Li$_{4}$ZnCd$_{3}$As$_{4}$ [P$\bar{4}$3m, #215] was studied in GGA-PBEsol, where its isotropic aggregate V$_{S}$ equals 2.576 km/s and its Debye temperature Θ$_{D}$ from the average sound velocity equals 316.5 K. antifluorite Mg$_{2}$Si (-2.25% strain applied along the [110] axis) was studied in GGA-PBEsol, where its isotropic aggregate V$_{S}$ equals 4.699 km/s and its Debye temperature Θ$_{D}$ from the average sound velocity equals 561.9 K. When unstrained Mg2Si (Fm-3m) is measured, the Debye temperature is 398 K. Within GGA-PBEsol, TaMo3 [Cmmm] is found to have an isotropic aggregate V$_{S}$ of 3.054 km/s and a Debye temperature Θ$_{D}$ from the average sound velocity of 404.9 K. Cu$_{3}$AgI$_{4}$ [P$\bar{4}$3m, #215] was studied in GGA-PBEsol, where its isotropic aggregate V$_{S}$ equals 1.459 km/s and its Debye temperature Θ$_{D}$ from the average sound velocity equals 161.4 K. Within PET-OMAD-S (machine-learned potential), CuAu-ordered Ga2AsP [P-4m2] is found to have an isotropic aggregate V$_{S}$ of 2.929 km/s and a Debye temperature Θ$_{D}$ from the average sound velocity of 349.3 K. beta-cristobalite SiO$_{2}$ [I$\bar{4}$2d, #122] ((001) in-plane biaxial strain of -3%) was studied in GGA-PBEsol, where its isotropic aggregate V$_{S}$ equals 3.588 km/s and its Debye temperature Θ$_{D}$ from the average sound velocity equals 479.2 K. Experiment gives unstrained SiO2 (amorphous) a transverse speed of sound of 3764 m/s (293 K) and a Debye temperature of 495 K (from elastic constants). Within DFT-LDA, K$_{2}$Mg$_{2}$SbP [Imma, #74] is found to have an isotropic aggregate V$_{S}$ of 2.479 km/s and a Debye temperature Θ$_{D}$ from the average sound velocity of 274.0 K. LaSc$_{3}$As$_{4}$ [Pm$\bar{3}$m, #221] was studied in GGA-PBEsol, where its isotropic aggregate V$_{S}$ equals 3.033 km/s and its Debye temperature Θ$_{D}$ from the average sound velocity equals 355.9 K. YScP2O8 [I-4m2] was studied in DFT-LDA, where its isotropic aggregate V$_{S}$ equals 4.328 km/s and its Debye temperature Θ$_{D}$ from the average sound velocity equals 650.8 K. Zr2NbB6 [R-3m] was studied in PET-OMAD-S (machine-learned potential), where its isotropic aggregate V$_{S}$ equals 5.553 km/s and its Debye temperature Θ$_{D}$ from the average sound velocity equals 851.9 K.